compound & system & functional & mean Hf-Cl bond length [angstrom] & mean Hf-C bond length [angstrom] & shortest intermolecular chlorine–hydrogen contact distance [angstrom] & closest intermolecular C···C contact [angstrom] & closest intermolecular H···H contact [angstrom] \\
\hline
solid Hf(C5H5)2Cl2 & molecular crystal, space group P-1, 4 formula units per primitive cell, hypothetical packing copied from the Zr analogue & rev-vdW-DF2 & 2.429 & 2.495 & 2.62 & 3.22 & 2.13 \\